Calculated properties

wurtzite BeO (P6₃mc, No. 186), N on the O site (NO), uncharged defect with 1 unpaired spin, mean over directions by PBEsol (partly with r²SCAN force constants) + T-matrix and Boltzmann transport (remark: the same calculation in r2SCAN missed its lab check; leaves out scattering by the defect's spin or reorientation) => κ_L at 300 K with 1 × 10¹⁷ defects/cm³ 370 W/mK, κ_L at 300 K with 1 × 10¹⁸ defects/cm³ 364 W/mK, lattice thermal conductivity (LTC) with 1 × 10^19 defects/cm^3 at T = 300 K 322 W/mK, lattice thermal conductivity at 300 K for a defect concentration of 1 × 10²⁰ cm⁻³ 190 W/mK, lattice thermal conductivity κ_L (300 K, 1e21 defects/cm³) 59.0 W/mK
SiO₂/4H-SiC (polar faces, model 2), mean line of the regular C atoms inside the 4H-SiC in a stack by r²SCAN ΔSCF on HSE06 geometries (remark: one small model of the interface) => BE(C 1s) from the valence-band edge E_V of 4H-SiC after calibration against a single measured line 281.81 eV